* amorphous In-Ga-Zn oxide (In:Ga:Zn = 1:2:1), Ga atom (bonded to 4 O; 3.07 Å from the defect) at interstitial H (charge -1; as H on metal; nearest metals Zn at 1.6 Å, Ga at 1.9 Å, Ga at 3.0 Å, Ga at 3.1 Å and Ga at 3.2 Å): r2SCAN (remark: not checked against measurements; a learned potential made the glass; usually not the lowest form at this charge; without the cell's charged background, about 0.2 eV higher per unit of positive charge; with the core hole its sign may differ) initial-state ΔBE(Ga 1s) vs. the Ga mean in the defect-free film -0.04 eV, Ga 1s binding energy shift in the initial-state approximation, relative to the same atom without the defect -0.03 eV
* c-boron nitride, carbon-carbon pair (C_N–C_B), charge +1, spin 1/2, about Cs symmetry, nucleus: N with 4 B at 1.55 to 1.59 Å, 2.52 Å from the atom with the most spin, mean of 2 alike: HSE06 ¹⁴N principal hyperfine coupling constant (smallest in magnitude) 1.78 MHz, intermediate-magnitude principal value of the ¹⁴N hyperfine tensor 1.82 MHz, largest-magnitude principal value of the ¹⁴N hyperfine tensor 12.6 MHz, part of the ¹⁴N hyperfine constant a_iso due to core-electron spin polarization -3.50 MHz
* clean Sc2O3(111) surface of the bixbyite phase, reaction Sc* + H(Me2amd)(g) → Sc(Me2amd)* + H* (on O) (Me2amd = N,N'-dimethylacetamidinate) at a top Sc atom (originally bonded to 5 O), 1.67 nm² cell: RPBE//r2SCAN+rVV10 (remark: not checked against measurements; a state may be metastable) reaction energy for uptake of the ligand -0.26 eV
* Ga-Zn-O in the amorphous phase (Ga:Zn at. ratio 5:1), O atom (neighbours Ga at 1.87 Å (which has 4 O), Ga at 1.87 Å (4 O), Zn at 1.97 Å (4 O); 2.53 Å from the defect) at an O vacancy (charge 0; the missing O was bonded to 2 Ga and 1 Zn; nearest metals Ga at 1.4 Å, Ga at 1.6 Å, Zn at 2.3 Å, Ga at 2.8 Å and Ga at 3.2 Å): LAK ΔSCF on r2SCAN geometries (remark: not checked against measurements; a learned potential made the glass) core-electron binding energy shift ΔCEBE of O 1s from the O mean in the defect-free film 0.40 eV